{"formula": "brookite TiO₂", "experiment": "TiO2 (anatase, I41/amd): electron mass = 1 m_e (smallest effective mass, slightly oxygen-deficient)", "xc": "GFN1-xTB (tight binding)", "remark": "doubtful", "mean electron mass [m_e]": 2.81}
{"formula": "YSc₂N₃", "sg": "C2/m", "xc": "r²SCAN", "remark": "doubtful", "mean electron mass [m_e]": 0.23}
{"formula": "cubic CaZrO₃", "case": "fixed SrZrO₃ cell", "xc": "r²SCAN", "mean electron mass [m_e]": 0.54}
{"formula": "InAlO₃", "sg": "R3c", "xc": "revPBE", "mean electron mass [m_e]": 0.29}
{"formula": "cubic BaTiO3", "sg": "Pm-3m", "case": "-0.5% uniaxial strain along [110]", "experiment": "BaTiO3 (P4mm): electron mass = 6.5 m_e (n-type)", "xc": "r²SCAN", "mean electron mass [m_e]": 0.64}
{"formula": "HfWO5", "sg": "Pmc21", "xc": "PBEsol", "mean electron mass [m_e]": 1.74}
{"formula": "ordered MoS₀.₂₅Se₀.₂₅Te₁.₅", "sg": "Pm", "case": "uniaxially strained by -0.75% along [010]", "xc": "rev-vdW-DF2", "mean electron mass [m_e]": 0.54}
{"formula": "Rb2SnBr3I3", "sg": "Fmm2", "xc": "PBE", "mean electron mass [m_e]": 0.30}
{"formula": "ordered PbS₀.₅Se₀.₅", "sg": "Amm2", "xc": "r²SCAN+rVV10", "remark": "doubtful", "mean electron mass [m_e]": 0.23}
{"formula": "GaB₄P₅", "sg": "Cm", "case": "+2.4% (001) biaxial strain", "xc": "LAK", "mean electron mass [m_e]": 0.32}
{"formula": "Ba2HfZrN4", "sg": "P4mm", "xc": "PBE", "remark": "doubtful", "mean electron mass [m_e]": 0.27}
{"formula": "Li₂PdS₂", "sg": "Immm", "xc": "PBE", "mean electron mass [m_e]": 0.39}
{"formula": "Sr3NAs", "sg": "Pnma", "xc": "PBEsol", "mean electron mass [m_e]": 0.13}
{"formula": "Hf3ZrSe8", "sg": "C2/m", "xc": "PBE", "remark": "doubtful", "mean electron mass [m_e]": 0.43}
{"formula": "ordered Cd₀.₆Zn₀.₄S₀.₆Se₀.₄", "sg": "R3m", "case": "uniaxially strained by -1.5% along [1-100]", "xc": "LDA", "mean electron mass [m_e]": 0.10}
{"formula": "SnSi₆C₇", "sg": "R3m", "xc": "PBE", "mean electron mass [m_e]": 0.43}
{"formula": "ordered GeSe₀.₅Te₀.₅", "case": "atomically thin sheet, +1.5% equibiaxial in-plane strain", "xc": "rev-vdW-DF2", "mean electron mass [m_e]": 0.23}
{"formula": "CdZnTe2", "sg": "P-4m2", "case": "+1.6% uniaxial strain along [001]", "xc": "PBE", "mean electron mass [m_e]": 0.06}
{"formula": "InGaAl₄N₆", "sg": "P3m1", "case": "(11-20) in-plane biaxial strain of +2.4%, no out-of-plane cell relaxation", "xc": "PBEsol", "mean electron mass [m_e]": 0.25}
{"formula": "SnGeSe2", "sg": "Pmc21", "case": "-1% uniaxial strain along [100]", "xc": "rev-vdW-DF2", "remark": "doubtful: the k-points may have missed a band edge, or a crossing of bands", "mean electron mass [m_e]": 0.24}
{"formula": "NaAlTe₂", "sg": "I4/mcm", "case": "uniaxially strained by +3% along [100]", "xc": "PBE", "mean electron mass [m_e]": 0.30}
{"formula": "ordered In₀.₂₅Al₀.₅Ga₀.₂₅P₀.₇₅Sb₀.₂₅", "sg": "P1", "case": "fixed InAl₂GaAs₃Sb cell", "xc": "vdW-DF-cx", "mean electron mass [m_e]": 0.08}
{"formula": "Sc2TaNbO8", "sg": "P2", "case": "+1.2% uniaxial strain along [100]", "xc": "TPSS", "mean electron mass [m_e]": 1.98}
{"formula": "InTe", "case": "atomically thin sheet, +2% equibiaxial in-plane strain", "xc": "PBEsol", "mean electron mass [m_e]": 0.13}
{"formula": "YSc₂In₂N₅", "sg": "R-3m", "case": "-0.8% (0001) biaxial strain", "xc": "PBEsol", "mean electron mass [m_e]": 0.33}
{"formula": "YScB₄N₆", "sg": "Cm", "xc": "r²SCAN", "mean electron mass [m_e]": 1.11}
{"formula": "YInAlN₃", "sg": "P2₁", "case": "[100]–[010] shear strain: +3.6%", "xc": "PBEsol", "mean electron mass [m_e]": 0.37}
{"formula": "SrZrO3", "sg": "Pnma", "xc": "PBEsol", "mean electron mass [m_e]": 0.67}
{"formula": "TiSn₃S₈", "case": "atomically thin sheet, fixed ZrSn₃S₈ cell", "xc": "WC", "mean electron mass [m_e]": 0.42}
{"formula": "YSc₂InN₄", "sg": "Pmm2", "case": "+1% (001) biaxial strain", "xc": "WC", "mean electron mass [m_e]": 0.26}
{"formula": "Cd2SSe", "sg": "Pm", "case": "-1.5% uniaxial strain along [100], other dimensions held", "xc": "PBEsol", "mean electron mass [m_e]": 0.08}
{"formula": "Y₃Au₃Sb₄", "sg": "I-43d", "case": "-1.2% (001) biaxial strain", "xc": "PBEsol", "mean electron mass [m_e]": 0.25}